DFT results

| formula | symmetry | functional | result |
|---|---|---|---|
| orthorhombic ZnHgCd₂Se₂S₂ | Pmm2 | MACE-MPA-0 (machine-learned potential) | arithmetic mean of the Voigt and Reuss shear moduli 15.89 GPa; polycrystalline Young's modulus (Hill) 42.84 GPa; maximum phonon frequency at Γ (simulation cell) 265.1 cm-1; alloy formation enthalpy from the Pmm2 parent compounds Cd₂HgZnSe₄ and Cd₂HgZnS₄ 8.687 meV/atom; Voigt-Reuss-Hill Poisson ratio ν_VRH 0.348; v_L (polycrystal) 3.508 km s⁻¹ |
| CaZn7O8 | P3m1 | rigid-ion Morse (force field) | arithmetic mean of the Voigt and Reuss shear moduli 29.32 GPa; polycrystalline Young's modulus (Hill) 81.94 GPa; C11 180.3 GPa; C12 127.8 GPa; C13 113.5 GPa; C33 144.5 GPa |
| rhombohedral Ga₅P₂As₂Sb | R3m | PET-MAD-S 1.6 (machine-learned potential) | arithmetic mean of the Voigt and Reuss shear moduli 40.76 GPa; polycrystalline Young's modulus (Hill) 101.0 GPa; C11 123.3 GPa; C12 37.48 GPa; C13 30.32 GPa; C33 139.0 GPa |
| Ga3AlSbN3 | Pm | MACE-MPA-0 (machine-learned potential) | arithmetic mean of the Voigt and Reuss shear moduli 27.42 GPa; polycrystalline Young's modulus (Hill) 70.75 GPa; Voigt-Reuss-Hill Poisson ratio ν_VRH 0.290; v_L (polycrystal) 4.238 km s⁻¹; transverse acoustic velocity v_T in polycrystalline form 2.305 km s⁻¹; Debye temperature (elastic) 303.3 K |
| Cs2Mg2PAs | P4mm | PET-OMAD-S (machine-learned potential) | arithmetic mean of the Voigt and Reuss shear moduli 16.48 GPa; polycrystalline Young's modulus (Hill) 39.60 GPa; C11 58.23 GPa; C12 9.08 GPa; C13 13.22 GPa; C33 24.80 GPa |
| tetragonal AlAuNi₂ | P4/mmm | SevenNet-0 (machine-learned potential) | arithmetic mean of the Voigt and Reuss shear moduli 46.07 GPa; polycrystalline Young's modulus (Hill) 125.9 GPa; C11 194.4 GPa; C12 125.9 GPa; C13 144.0 GPa; C33 207.3 GPa |
| Mg3ZnSe3Te | Cm | MACE-MPA-0 (machine-learned potential) | arithmetic mean of the Voigt and Reuss shear moduli 17.27 GPa; polycrystalline Young's modulus (Hill) 45.86 GPa; maximum phonon frequency at Γ (simulation cell) 279.7 cm-1; alloy formation enthalpy from the Cm parent compounds Zn₄Se₃Te and Mg₄Se₃Te 8.784 meV/atom; Voigt-Reuss-Hill Poisson ratio ν_VRH 0.328; v_L (polycrystal) 4.255 km s⁻¹ |
| cubic Sc₃CdO | Pm3̄m | MACE-MPA-0 (machine-learned potential) | arithmetic mean of the Voigt and Reuss shear moduli 70.26 GPa; polycrystalline Young's modulus (Hill) 168.5 GPa; C11 158.0 GPa; C12 60.91 GPa; C44 90.01 GPa; Voigt-Reuss-Hill Poisson ratio ν_VRH 0.199 |